Simulation summary

* Ta2ZrAsP2 (space group Amm2): mBEEF electronic DOS in a window of about ±0.2 eV centered on the Fermi energy 0.712 states/eV per atom
* IrCu (space group R-3m): GGA-PBEsol electronic DOS in a window of about ±0.2 eV centered on the Fermi energy 1.124 states/eV per atom, mean Fermi speed 3.791 10⁵ m/s, Hill shear modulus 110.0 GPa, Young's modulus E in the Hill approximation 291.0 GPa, elastic constant C11 482.0 GPa, elastic constant C12 210.0 GPa